Simulation summary

| Formula | Space group | Theory | Formation energy [eV per atom] |
|---|---|---|---|
| Fe₄DyGe₂ | P4₂/mnm | DFT (r2SCAN) | -0.28 |
| SnAu₂Er₂ | P4₂/mnm | DFT (r2SCAN) | -0.94 |
| Pd₅NbAs | P4/mmm | DFT (r2SCAN) | -0.37 |
| PdGe₁₃Si₁₇P | P1 | DFT (r2SCAN) | 0.02 |
| Zn₂MgCl₆ | Ibam | r2SCAN+rVV10 | -1.64 |
| Au₂PtLa₂ | C2/m | DFT (r2SCAN) | -1.01 |
| Ir₃RhFe₆ | P2₁/m | DFT (r2SCAN) | -0.18 |
| Bi₂FeHo₆ | P-62m | r2SCAN+rVV10 | -0.52 |
| TbCo12B6 | R-3m | DFT (r2SCAN) | -0.25 |
| AgScF5 | Immm | DFT (r2SCAN) | -2.94 |
| Al₂PdLa₂ | C2/m | DFT (r2SCAN) | -0.62 |
| Bi₂ZnSrK₂ | Pmc2₁ | r2SCAN+rVV10 | -0.62 |
| LaZnInTe3 | Cmcm | r2SCAN+rVV10 | -0.96 |
| Ni₂O₅P | I4₁/amd | r2SCAN+U | -1.75 |
| Zr₅InS₈ | Cm | DFT (r2SCAN) | -1.67 |
| Ni6SiS2 | I4mm | DFT (r2SCAN) | -0.40 |